Computed values

the gas-phase formation of TiF3I and HI from TiF2I2 and HF by protonolysis was studied in transition-state theory with Eckart tunneling on PBE0-D3(BJ)//ωB97X-D3(BJ) (remark: the same calculation in ωB97M-V missed its lab check on rates), where its log10(k_∞/cm³ molecule⁻¹ s⁻¹) at 100 °C equals -16.6, its log10(k_∞/cm³ molecule⁻¹ s⁻¹) at 200 °C equals -15.8, its log10(k_∞/cm³ molecule⁻¹ s⁻¹) at 300 °C equals -15.3 and its log10(k_∞/cm³ molecule⁻¹ s⁻¹) at 400 °C equals -14.9.

Sb on Ir's site in IrAl (Pm-3m) was studied in PBEsol on r2SCAN geometries (remark: not checked against measurements; may not be converged with the cell's size), where its solution energy of Sb relative to bulk Sb and bulk Ir equals 5.04 eV.

Within optB88-vdW//rev-vdW-DF2, the reaction Si2H6* → SiH3SiH2* + H* on Si-terminated Mo3Si(110) precovered with 17.0 O per nm² (1.35 nm² cell) (remark: the same calculation in rev-vdW-DF2 missed its lab check on clean surfaces' barriers; the layer has a lower arrangement that the search missed; the barrier may be too high, as the path starts above the reactants' lowest state; the surface itself rearranges; counts from the reactant's rearranged layer; the top may be too high, as its layer is in a higher form than the reactant's; the search may have missed a lower arrangement of the layer; may include a further rebuilding of the surface) is found to have a TS energy vs. gas-phase reactant of 3.68 eV.

Within r2SCAN meta-GGA, an O atom (bonded to 2 In and 1 Ga; 2.73 Å from the defect) at an O vacancy with one H 5.5 Å away (charge +1; as H on metal; the missing O was bonded to 1 In and 2 Ga; the metals nearest to the vacant site are Ga at 1.8 Å, Ga at 2.1 Å, In at 2.3 Å, Ga at 2.8 Å and Ga at 3.3 Å) in a-InGaZnO (In:Ga:Zn = 2:3:1) (remark: not checked against measurements; a learned potential made the glass; without the cell's charged background, about 0.2 eV higher per unit of positive charge; with the core hole its sign may differ) is found to have an initial-state contribution to the O 1s binding energy shift from the average over O atoms in the defect-free film of 0.19 eV and an initial-state oxygen 1s core-electron binding energy minus that of the same atom without the defect of 0.31 eV.